First-principles data

## trigonal intermetallic NiCu2In5Sn (space group P3m1)
r2SCAN results
remark: −1.02 eV on another face
E_ads of COOH (r2SCAN): -0.51 eV

## triclinic intermetallic Mn3Fe9Co (12-2) surface (space group P1)
r2SCAN results
E_ads of COOH (r2SCAN): -1.82 eV
E_ads of HCOO (r2SCAN): -2.49 eV
r2SCAN adsorption energy difference (COOH minus HCOO): 0.66 eV

## rhombohedral intermetallic TmYBi2 (10-14) surface (space group R-3m), slab: large
r2SCAN results
E_ads of COOH (r2SCAN): -0.69 eV

## tetragonal intermetallic Co8Ga (301) surface (space group I4/mmm)
r2SCAN results
E_ads of COOH (r2SCAN): -1.29 eV
E_ads of HCOO (r2SCAN): -1.67 eV
r2SCAN adsorption energy difference (COOH minus HCOO): 0.38 eV

## tetragonal SrAg6As2 (strontium silver arsenide) (space group P4/mmm), (001) face
r2SCAN results
E_ads of COOH (r2SCAN): -0.89 eV
E_ads of HCOO (r2SCAN): -1.94 eV
r2SCAN adsorption energy difference (COOH minus HCOO): 1.050 eV

## rhombohedral Mn3Fe10Au3N14 (manganese iron gold nitride) (space group R-3m), (0001) face, slab: large
r2SCAN results
E_ads of COOH (r2SCAN): -1.42 eV
E_ads of HCOO (r2SCAN): -0.55 eV
r2SCAN adsorption energy difference (COOH minus HCOO): -0.87 eV

## orthorhombic CuSe (001) surface
r2SCAN results
E_ads of COOH (r2SCAN): -0.46 eV
E_ads of HCOO (r2SCAN): -0.42 eV
r2SCAN adsorption energy difference (COOH minus HCOO): -0.04 eV

## hexagonal Ag6GaGe (silver gallium germanide) (space group P-6m2), slab: large
r2SCAN results
remark: −0.61 eV on another face
E_ads of COOH (r2SCAN): -0.20 eV

## cubic intermetallic NiInSn (111) surface (space group F-43m), slab: large
r2SCAN results
E_ads of COOH (r2SCAN): -1.03 eV
E_ads of HCOO (r2SCAN): -1.56 eV
r2SCAN adsorption energy difference (COOH minus HCOO): 0.53 eV

## trigonal intermetallic NiAu2In6 (0001) surface (space group P-3m1), slab: large
r2SCAN results
E_ads of COOH (r2SCAN): -0.33 eV
E_ads of HCOO (r2SCAN): -1.38 eV
r2SCAN adsorption energy difference (COOH minus HCOO): 1.060 eV